Simulation summary

Crystal  System  Functional  Remark  Charge-state transition level (+/-) under the CBM [eV]
F on O's site in amorphous InGaZnO4 of low density (4.75 g/cm³)  at an O site originally bonded to Ga at 1.84 Å, Ga at 2.02 Å, In at 2.25 Å, Zn at 2.35 Å  HSE06  a learned potential made the glass; not checked against measurements; one site in one model; includes a lasting rearrangement of the glass  -0.44